bare (111)-oriented copper surface, surface Cu atom (bonded to 9 Cu, and to N of the adsorbate; 0.2 Å above the adsorbate-free surface's top heavy atom) beside intact adsorbed SiH2(NHtBu)2, coverage 0.67 × 10¹⁴ cm⁻² by RPBE ΔSCF on r²SCAN+rVV10 geometries (remark: its lab check passed, but had no case like this) -> Cu 2p3/2 core-level binding energy relative to E_F (calibrated against one experimental peak) 932.59 eV, copper 2p3/2 core-electron binding energy shift (ΔCEBE) from the same level in the substrate -0.23 eV
amorphous In3GaZn2O8 with an amorphous Al2O3 overlayer, In atom (bonded to 4 O at 2.14 to 2.44 Å and 1 Ga at 2.71 Å; 1.9 Å from the defect's centre; 0.3 Å into the amorphous In3GaZn2O8 from the interface) at an O vacancy (charge 0; 1.1 Å into the amorphous In3GaZn2O8 from the interface) in a stack by r²SCAN ΔSCF on HSE06 geometries (remark: atoms' shifts narrowly missed their lab check; one small model of the interface; includes a wider rearrangement of the stack; atoms move off their sites) -> In 3d core-level shift with respect to the mean binding energy in the interior of a-In3GaZn2O8 without the defect -0.16 eV
gaseous SiMeCl2, name: dichloro(methyl)silicon by G0W0@ωB97X-D3(BJ)//ωB97X-D3(BJ) (remark: not checked against measurements) -> binding energy of occupied level 13 counted down from the HOMO, degenerate levels counted once 25.1 eV, binding energy of occupied level 14 counted down from the HOMO, degenerate levels counted once 25.9 eV
H2 adsorbed on Si-terminated NiSi2(111) precovered with 15.6 Si per nm², 1.15 nm² cell by rev-vdW-DF2 (remark: this method missed its lab check on clean surfaces) -> adsorption energy, with more negative values meaning stronger binding -0.04 eV, ΔE_ads relative to the clean surface (positive = weaker adsorption) 0.01 eV
Rh interstitial in a-ZrSiO4, net charge 0, mean of the cells by r²SCAN+rVV10 on r²SCAN geometries (remark: not checked against measurements; a learned potential made the glass) -> energy barrier to migrate 10 Å from the most stable site 1.43 eV
monoclinic HfO2 (space group P21/c), Se on O's site, charge +3, spin 1/2, on the O site with 3 Hf at a mean 2.08 Å, about C1 symmetry, nucleus: Hf with 6 O at 2.00 to 2.30 Å and 1 Se at 2.55 Å, 2.55 Å from the atom with the most spin by HSE06 (remark: this charge is never the stable one; the isotropic part lacks core polarization) -> ¹⁷⁷Hf principal hyperfine coupling constant (smallest in magnitude) -6.56 MHz, ¹⁷⁷Hf A-tensor eigenvalue of intermediate magnitude -8.13 MHz, hafnium-177 hyperfine interaction tensor eigenvalue farthest from zero -9.35 MHz
shorted capacitor of tetragonal (P42/nmc) HfO2 (100) between O-ended RuO2(100) electrodes, 8 cation planes thick, clamped to the polar phase's lattice, pseudocubic indices, fourfold axis in the plane along the polar phase's long axis, rutile RuO2 strained to fit the film, abrupt single-domain model by r²SCAN+rVV10 (remark: the same calculation in HSE06 missed its lab check; the film's middle turned polar; an electrode reconstructed) -> two-interface average electron barrier Φ_e 3.12 eV, average p-type Schottky barrier height of the two interfaces 1.85 eV
polar orthorhombic (Pca21) Hf0.5Zr0.5O2, (101) film at +1% biaxial strain, one quasi-random Hf16Zr16O64 cell, uniform polarization reversal with the polar and spacer layers swapping roles by r²SCAN+rVV10 (remark: not checked against measurements) -> half of the polarisation reversal 2P_s along the c-axis 51.3 μC cm⁻², P_s (⊥ film plane) 36.6 μC cm⁻²
TiN (space group Fm-3m), Sn in solid solution, element-rich limits at μ_i = μ_i(pure element) or where a vacancy formation energy reaches zero, other compounds neglected by optB86b-vdW on r²SCAN geometries (remark: not checked against measurements) -> equilibrium interstitial diffusion activation energy Q in the Ti-rich limit, measured from its lowest-energy site 10.58 eV, equilibrium interstitial diffusion activation energy Q in the N-rich limit, measured from its lowest-energy site 13.10 eV
B-for-Si substitution at a Si dangling bond whose Si is back-bonded to two C and one N, near the nitrided SiO2/4H-SiC(11-20) interface, 0.7 Å deep in the 4H-SiC, measured from interface 2 by HSE06 (remark: one site in one model) -> total spin magnetization in charge state 0 0.00 Bohr magnetons, nearest-neighbour distance of the B atom (B–N), q = 0 1.517 Å, intrinsic atomic orbital (IAO) partial charge of B in charge state 0 0.32 e
MoC (space group P-6m2), vacancy-mediated migration of Au, substitutional on the Mo site, paired with V_Mo by RPBE on r²SCAN geometries (remark: not checked against measurements) -> E_b(solute–vacancy), with E_b > 0 for attraction 1.10 eV
cubic Sc2O3 (space group Ia-3), complex of Al substituting for Sc and an O vacancy, charge state 0, at the Sc site with 6 O neighbors at 2.12 Å by r²SCAN (remark: such values missed their lab check) -> initial-state E_B(defective) − E_B(pristine) for O 1s, averaged over 2 atoms 2.0 Å from the defect center 0.02 eV, initial-state E_B(defective) − E_B(pristine) for O 1s, averaged over 2 atoms 2.4 Å from the defect center -0.08 eV, O 1s initial-state CLS (binding-energy scale, perfect-crystal reference) of one atom at a distance of 3.0 Å from the defect centre -0.06 eV, O 1s initial-state CLS (binding-energy scale, perfect-crystal reference) of one atom at a distance of 3.2 Å from the defect centre 0.05 eV, O 1s initial-state CLS (binding-energy scale, perfect-crystal reference) of one atom at a distance of 3.3 Å from the defect centre 0.01 eV, initial-state E_B(defective) − E_B(pristine) for O 1s, averaged over 2 atoms 3.5 Å from the defect center 0.04 eV
rutile TiO2 supercell (16 formula units) with 1 Y and 1 Sb substituting for Ti atoms, most stable arrangement identified, unstressed, Cm (No. 8), ideal rutile frame with a ≤ b, mechanically clamped monodomain at 0 K by r²SCAN+rVV10 with PBEsol's Born charges and ε∞ (remark: this method missed its lab check; the rutile cell can't hold a distortion that may lower it; functionals disagree on how polar it is; the cell is polar, so this may be a frozen ferroelectric's response; undoped rutile TiO2 comes out much too soft) -> dielectric constant along b between fields of ±1 MV/cm 204, induced polarization along b at 1 MV/cm (stiffer sense) 17.58 μC cm⁻², stored energy density at 1 MV/cm along the b axis for the stiffer field polarity 6.68 J/cm³, P_ind along b at 1 MV/cm (softer field polarity) 18.29 μC cm⁻², stored energy density U under an electric field of 1 MV/cm in the more polarizable sense along b 6.50 J/cm³
Pt2Al3 (space group P-3m1), free-standing [0001] nanowire (d = 0.62 nm), longitudinal transport at 300 K, one 10-atom Al6Pt4 unit per period by r²SCAN (remark: not checked against measurements; gapped, so only thermal carriers conduct and the value is very unsure) -> Sharvin conductance 0.0824 G₀, Sharvin conductance per unit area 0.0208 ×10¹⁵ S/m², (G_bal/A)/(G_bal/A)_bulk 0.0649, ratio of electrical conductivity to that of the bulk for a common constant relaxation time 0.0288
RhAl (space group Pm-3m), Pd migration by the vacancy mechanism, on Al's site, paired with a vacancy of Al by optB86b-vdW on r²SCAN geometries (remark: the same calculation in r2SCAN missed its lab check; may not be converged with the cell's size; an upper bound) -> Q at fixed vacancy concentration 3.04 eV
non-crystalline In-Zn oxide of metal composition In:Zn = 1:2, O atom (bonded to 2 In and 2 Zn; 2.83 Å from the defect) at interstitial H (charge +1; as a hydroxyl; nearest metals Zn at 2.3 Å, Zn at 2.5 Å, In at 2.7 Å, In at 2.7 Å and In at 2.7 Å) by r²SCAN (remark: such values missed their lab check; a learned potential made the glass) -> C_Q(¹⁷O) -3.98 MHz, quadrupolar asymmetry 0.34
zero-bias junction of FE ZrO2(001) (Pca2_1) with W-terminated WN(0001) on both sides, sharp-interface monodomain model, 8 cation planes, WN (NiAs prototype) strained to the film's in-plane cell, cubic fluorite reference for P by r²SCAN+rVV10 (remark: not checked against measurements; the electrode is strained by up to 6.8%) -> out-of-plane electric field in the film (negative when opposite to the polarization) 1.2 MV/cm
bare TiC(100), ordered monolayer of the carboxylic acid C13H26O2 (R-COOH → RCOO* + ½ H2, R = dodecyl), 4.29 molecules per nm², 2 per cell by rev-vdW-DF2 (remark: not checked against measurements) -> reaction energy per molecule relative to the uncoated surface and gas-phase molecules (negative = favorable) -1.98 eV, areal reaction energy ΔE/A (uncoated surface and gas as reference, ΔE < 0 favorable) -8.5 eV/nm², φ (uncoated substrate) 4.71 eV
adsorbate-free InP(111)A in its (2×2) phase, reaction Ga(CH3)3(g) → Ga(CH3)2* + CH3* (dissociative adsorption; Ga(CH3)2 goes to the P atom and CH3 to the In atom) at two bonded surface atoms (bare In and bare P), 1.80 nm² surface cell by r²SCAN+rVV10 (remark: not checked against measurements) -> E_ads before reaction (negative = bound) -0.83 eV, E(product) − E(separated reactants) -1.35 eV
GaN, interstitial Cl atom, q = +1, n_def = 1 × 10²⁰ cm⁻³, no scattering by free carriers by HSE06 (partly with r²SCAN force constants) + T-matrix and Boltzmann transport (remark: the same calculation in r2SCAN missed its lab check on dopants that give free carriers; the defect's scattering is probably a little low; rough, as a distortion around the defect is nearly unstable) -> mean phonon-defect scattering rate at 1 THz (force-constant perturbation only) 19 ns⁻¹, mean phonon-defect scattering rate at 1.5 THz (force-constant perturbation only) 410 ns⁻¹, mean phonon-defect scattering rate at 2 THz (force-constant perturbation only) 73 ns⁻¹, mean phonon-defect scattering rate at 3 THz (force-constant perturbation only) 25 ns⁻¹, mean phonon-defect scattering rate at 4 THz (force-constant perturbation only) 68 ns⁻¹, mean phonon-defect scattering rate at 6 THz (force-constant perturbation only) 84 ns⁻¹
a-Ga2O3, Ga atom (with a share of the trapped electrons; neighbours O at 1.88, 2.01, 2.04 and 2.34 Å; nearest metal Ga at 2.64 Å; 1.67 Å from the defect) at an O vacancy (charge 0; the missing O was bonded to 3 Ga; nearest metals Ga at 1.7 Å, Ga at 1.7 Å, Ga at 2.1 Å, Ga at 3.1 Å and Ga at 3.2 Å) by HSE06 on r²SCAN geometries (remark: such values missed their lab check; a learned potential made the glass) -> quadrupole interaction constant C_Q of the ⁷¹Ga nucleus -27.6 MHz, quadrupolar asymmetry 0.20
one monolayer of SnSiSe2 in the SnS structure type, oriented with Si,Se above and Sn,Se below, in a form that is relaxed from a start with the two planes slid opposite ways, and the metals close together between the chalcogens, on the polar form's lattice by LDA (remark: not checked against measurements) -> total energy minus that of the polar form -205.97 meV per 4-atom cell
adlayer of hfac on Al/Cu-terminated η2-CuAl(001) (axes b < c < a), 1.48 nm² cell, hfac: hexafluoroacetylacetonate by rev-vdW-DF2 (remark: not checked against measurements) -> adlayer formation energy per adsorbate at 2.7 nm⁻², from H2O(g), CH4(g), HF(g) and H2(g) 7.30 eV
a-HfF4, ligand transfer F* + HI → I* + HF, which hands I to a top Hf atom (originally bonded to 6 F), 1.39 nm² surface cell by transition-state theory on HSE06-D3(BJ)//r²SCAN+rVV10 (remark: r2SCAN+rVV10 missed its lab check on barriers; one site of one small amorphous model; the products lie above the transition state) -> common logarithm of the reaction frequency per free site in s⁻¹ at 150 °C, gas supplied at 1 Torr 0.4, common logarithm of the reaction frequency per free site in s⁻¹ at 250 °C, gas supplied at 1 Torr 0.7, common logarithm of the reaction frequency per free site in s⁻¹ at 350 °C, gas supplied at 1 Torr 0.9, log10 of the surface reaction rate constant in s⁻¹ at 150 °C, from the adsorbed state 5.9, log10 of the surface reaction rate constant in s⁻¹ at 250 °C, from the adsorbed state 7.2, log10 of the surface reaction rate constant in s⁻¹ at 350 °C, from the adsorbed state 8.0